DFT results

* the gas-phase reaction Pb(OEt)2 → PbH(OEt) + MeCHO: ωB97M-V//PBE0-D3(BJ) (remark: not checked against measurements; the saddle lies below the separated products) activation enthalpy at 298 K (one step) 103.6 kJ/mol, Gibbs energy of activation at 298 K and 1 bar (one step) 106 kJ/mol, Gibbs energy of activation at 500 K and 1 bar (one step) 106 kJ/mol, Gibbs energy of activation at 700 K and 1 bar (one step) 106 kJ/mol
* an O vacancy in amorphous Ga-Zn oxide (Ga:Zn = 5:1): DD-PBE0 (remark: a learned potential made the glass; not checked against measurements) standard deviation over samples of the transition level (+2/0, between each charge's most stable site) 0.15 eV
* clean amorphous InGaZnO₄ surface, Si atom (in SiH3; bonded to 3 H, and to O of the surface) of reacted SiH4 (split into SiH3 (on O) and H (on Ga)), at a coverage of 0.86/nm²: r²SCAN+rVV10 (remark: one small patch, and a learned potential made the glass; other products may be lower) shortest bond length Si-H 1.48 Å, longest bond length Si-H 1.50 Å, bond length Si-O (to the surface) 1.64 Å, height above the adsorbate-free surface's top heavy atom 0.1 Å
* the gas-phase dissociation SiHFI⁺ → SiHF⁺ + I: ωB97M-V//ωB97X-D3(BJ) (remark: not checked against measurements) dissociation energy at 0 K 3.48 eV
* N₂H₄ adsorbed on OH-terminated amorphous HfO₂ (6.7 OH nm⁻²), 0.84 intact molecules per nm²: r²SCAN+rVV10 (remark: one small patch, and a learned potential made the glass) shortest bond from adsorbate N to surface Hf 2.48 Å, shortest hydrogen bond (O-H···N, from the surface's H to the acceptor) 1.96 Å, largest change in N-H bond length on adsorption 0.011 Å, largest change in N-N bond length on adsorption 0.009 Å
* gas-phase reaction NbF₅(PH₃)⁻ → NbF₅⁻ + PH₃: ωB97M-V//ωB97X-D3(BJ) (remark: not checked against measurements) dissociation energy at 0 K 0.23 eV
* the aqueous cleavage of the Ge-H bond of GeH2(SiH3)-H (a cluster model of SiGe) by OH⁻, 3 further explicit waters, etchant at 1 mol/L, an alternative to the lowest path found, direct path with no adduct: PBE0-D3(BJ)/SMD//B3LYP-D4 (remark: this method missed its lab check; ωB97M-V's barriers for Ge and SiGe are far above those from measured etch rates) Gibbs energy barrier at 25 °C (largest rise from the reactants or any minimum reached first) 130.0 kJ/mol
* gas-phase reaction TaF2(OH)3 → TaF(OH)3 + F: a collision-limit estimate on PBE0-D3(BJ) (remark: not checked against measurements) log10 of an upper bound on the high-pressure rate constant in s⁻¹ (200 °C) -45.1, log10 of an upper bound on the high-pressure rate constant in s⁻¹ (300 °C) -34.0, log10 of an upper bound on the high-pressure rate constant in s⁻¹ (400 °C) -26.1
* BuOH adsorbed on amorphous SiO2 with 2.1 OSiMe3 and 2.1 OH per nm², 0.69 intact molecules per nm²: HSE06-D3//r²SCAN+rVV10 (remark: not checked against measurements; distant slab atoms move, so it may depend on the cell's size; one small patch, and a learned potential made the glass; the surface is metastable, as it has a lower form) adsorption energy (negative if bound) -0.91 eV
* diamond cubic Si [Fd-3m], N on Si's site next to Sn on Si's site, charge -1, Cs but nearly C3v symmetry: RPBE at r²SCAN's lattice mean distance from N to 3 Si neighbours (for the defect's N, 64-site cell, one k-point) 1.863 Å
* gas-phase dissociative ionization e⁻ + Rh(OMe)3 → Rh(OMe)2⁺ (rearranged) + OCH3 + 2 e⁻: CCSD(T)//ωB97X-D3(BJ) (remark: not checked against measurements) thermochemical threshold energy at 0 K 9.32 eV
* W (tungsten) [No. 229], [111] compression with full transverse and shear relaxation: PBEsol true compressive stress (at 12% compressive strain) 86.7 GPa, true compressive stress (at 14% compressive strain) 111.8 GPa, true compressive stress (at 16% compressive strain) 140.6 GPa
* O-deficient, Gd-doped monoclinic ZrO₂ (P21/c), 6.25% of cation sites holding Gd and 1.56% of O sites empty for charge neutrality, on a (111) polar-phase template at +2% epitaxial strain, in its own energetically favored orientation, one Zr₃₀Gd₂O₆₃ quasirandom configuration: HSE06 on r²SCAN+rVV10 geometries (remark: not checked against measurements) energy relative to the polar Pca21 film -3.8 meV per formula unit
* TiN (titanium nitride) [No. 225], strained along the (111) plane normal, no lateral cell relaxation: r²SCAN (remark: past the first instability in r2SCAN) strain energy (at 51% tensile strain) 2261.9 meV/atom
* amorphous In-Ga-Zn oxide (In:Ga:Zn = 4:2:3), O atom (neighbours Ga at 1.90 Å (which has 4 O), Zn at 1.96 Å (4 O), In at 2.13 Å (5 O), Zn at 2.14 Å (4 O); 2.1 Å from the defect) at an O vacancy (charge +2; the missing O was bonded to 1 Ga and 2 Zn; nearest metals Zn at 2.0 Å, Ga at 2.1 Å, Zn at 2.3 Å, In at 3.5 Å and Ga at 3.6 Å): HSE06 ΔSCF on r²SCAN geometries (remark: not checked against measurements; a learned potential made the glass; without the cell's charged background, about 0.2 eV higher per unit of positive charge) core-level O 1s binding-energy shift (relative to its element's mean in the defect-free film) 0.56 eV
* monoclinic (P21/c) Hf0.5Zr0.5O2 with Sc on 12.5% of the cation sites and compensating vacancies on 3.12% of the O sites, clamped to the polar phase's (001) plane at 0% biaxial strain, in its own lowest orientation, one quasi-random Hf14Zr14Sc4O62 cell: r²SCAN+rVV10 density 7.479 g/cm³, effective polar phonon frequency 353 cm-1
* polar orthorhombic Hf₀.₅Zr₀.₅O₂ (space group 29) with cation-site Mg at 3.12% and compensating O vacancies on 1.56% of the O sublattice, zero pressure, single Zr₁₆Hf₁₅MgO₆₃ SQS realization, uniform (no nucleation or domain walls) switching through the tetragonal phase: r²SCAN+rVV10 mean travel of the anions relative to the cations 0.538 Å, effective charge of an anion over its travel -1.96 e
* amorphous form of HfF₄, reaction Hf(OCH3)2* + 2 F* → Hf vacancy + HfF2(OCH3)2(g) at a top Hf atom (originally bonded to 6 F), surface unit cell of 1.39 nm²: RPBE//r²SCAN+rVV10 (remark: not checked against measurements; one site of one small amorphous model) desorption energy of the etch product 0.97 eV
* W(CO)₆ on Si-terminated tetragonal WSi₂(112): detailed balance with unit sticking on rev-vdW-DF2 (remark: this method missed its lab check on binding energies) log10 of the desorption rate constant in s⁻¹ (200 °C) 10.9, log10 of the desorption rate constant in s⁻¹ (300 °C) 12.1, log10 of the desorption rate constant in s⁻¹ (400 °C) 13.0
* bare Ru(0001), reaction Hf(OtBu)4 → Hf(OtBu)3* + OtBu* (Hf(OtBu)4 = tetrakis(tert-butoxo)hafnium) at a full inhibitor layer of pyridine (bound by pyridine → pyridine*; 2.5 per nm²), less one molecule per cell,, 1.57 nm² cell: optB88-vdW//r²SCAN+rVV10 (remark: not checked against measurements; from a constrained structure, not a true saddle) transition-state energy (relative to the separated reactants) -0.28 eV, activation barrier (from the adsorbed state) 0.95 eV, shift of the transition-state energy by the inhibitor (inhibited less uninhibited surface, each at its best site) 1.65 eV
* Hf₀.₅Zr₀.₅O₂ in the polar orthorhombic Pca2_1 structure with Al replacing 6.25% of the cations and O vacancies on 1.56% (compensating) and 3.12% (uncompensated) of the O sites, unstressed, one Hf₁₅Zr₁₅Al₂O₆₁ SQS, uniform polarization inversion, SA-type oxygen displacement across the cation planes, Pbcm structure on the path: LDA (remark: not checked against measurements) switching barrier 133.3 meV per formula unit, energy of the reversed state relative to the start, with the dopants left in place 37.2 meV per formula unit, spontaneous polarization (half the charge switched along c) 69.2 μC/cm²
* adsorbate-free Mo(110), reacted SiH2 (split into SiH (on Mo) and H (on Mo)), at a coverage of 0.89/nm²: r²SCAN on r²SCAN+rVV10 geometries (remark: other products may be lower) work function with the adsorbate 4.66 eV
* 4H-silicon carbide, complex of F replacing C and a missing C atom, 4H polytype, charge +2, spin 1/2, on the quasi-cubic site of C and the quasi-cubic site of C, about C1 symmetry, nucleus: Si with 3 C at 1.86 to 1.91 Å and 1 Si at 2.60 Å, 3.2 Å from the atom with the most spin: HSE06 (remark: the isotropic part lacks core polarization) isotropic ²⁹Si hyperfine coupling a -207 MHz, axial ²⁹Si hyperfine coupling b (A∥ = a + 2b) -24.6 MHz
* indium gallium oxide (amorphous, 1 In per 5 Ga), O atom (bonded to 3 In and 1 Ga; 2.87 Å from the defect) at an O vacancy (charge 0; the missing O was bonded to 2 In and 2 Ga; nearest metals In at 2.0 Å, In at 2.0 Å, Ga at 2.1 Å, Ga at 2.5 Å and Ga at 3.1 Å): r²SCAN (remark: such values missed their lab check; a learned potential made the glass) quadrupole coupling C_Q of ¹⁷O 2.51 MHz, field-gradient asymmetry η 0.46
* MgIr₃Si₇ [No. 167], r2SCAN lattice parameters and atomic positions: PBEsol + Boltzmann transport with a constant mean free path (remark: not checked against measurements) transverse orbital magnetoresistance Δρ/ρ (averaged over three axes, with field times mean free path at 100 T nm) 1.7 %, transverse orbital magnetoresistance Δρ/ρ (averaged over three axes, with field times mean free path at 1000 T nm) 28 %, longitudinal orbital magnetoresistance Δρ/ρ (averaged over three axes, with field times mean free path at 100 T nm) 0.89 %, longitudinal orbital magnetoresistance Δρ/ρ (averaged over three axes, with field times mean free path at 1000 T nm) 13 %
* gas-phase reaction As(NiPr2)3 → As(NHiPr)(NiPr2)2 + propene: transition-state theory on ωB97M(2)//PBE0-D3(BJ) (remark: not checked against measurements) log10 of the high-pressure rate constant in s⁻¹ (200 °C) -16.0, log10 of the high-pressure rate constant in s⁻¹ (300 °C) -10.8, log10 of the high-pressure rate constant in s⁻¹ (400 °C) -7.1
* AuAl [No. 11], oxygen displaced off-center from the gold lattice site, Au site at Wyckoff position 2e, nearest neighbor is Al at 2.61 Å, cell angle β = 92°: r²SCAN (remark: not checked against measurements) formation energy relative to that of O's most stable site (extreme Au-rich limit, where a native defect costs no energy) 0.05 eV, formation energy relative to that of O's most stable site (extreme Al-rich limit, where a native defect costs no energy) 0.05 eV, formation energy relative to that of O's most stable site (chemical potentials midway between their two extremes) 0.05 eV
* O-deficient, Be-doped monoclinic HfO₂ (P21/c), 9.38% of cation sites holding Be and 4.69% of O sites empty for charge neutrality, cell and ions relaxed to zero stress, single Hf₂₉Be₃O₆₁ SQS cell: HSE06 (remark: not checked against measurements) shortest edge of the pseudocubic cell 5.131 Å, middle edge of the pseudocubic cell 5.147 Å, longest edge of the pseudocubic cell 5.304 Å
* Al₃Sc (scandium trialuminide) [No. 221], free-standing (111) nanofilm (thickness 0.94 nm), thickness of 4 atomic planes: PBEsol on rescaled r²SCAN geometries (remark: not checked against measurements) excess energy over the bulk crystal (0 K) 0.319 eV/atom, excess energy per nominal surface area (0 K) 1.42 J/m²
* the fourth transition state in the aqueous oxidation of the Ge-Si bond of Ge(OH)3-SiH3 (a cluster model of SiGe) by H2O2, 3 further explicit waters, etchant at 1 mol/L, multistep oxidation; at this point: Si-O breaks and H transfer: ωB97M-V/SMD//B3LYP-D4 intrinsic atomic orbital charge on the central Ge 0.86 e, intrinsic atomic orbital charge on the leaving Si 1.03 e
* gaseous PbS2, name: lead disulfide: binary-encounter-Bethe (BEB) theory on Hartree-Fock orbitals with an ωB97M-V threshold (remark: not checked against measurements; too low, as an outer core shell is left out) total electron-impact ionization cross section at 70 eV 11.4 Å², total electron-impact ionization cross section at 100 eV 10.4 Å², total electron-impact ionization cross section at 200 eV 7.55 Å², total electron-impact ionization cross section at 500 eV 4.13 Å², total electron-impact ionization cross section at 1000 eV 2.43 Å²
* gaseous BEt2⁺, singlet, cation of: diethylboron: ωB97X-D3(BJ) zero-point energy 3.623 eV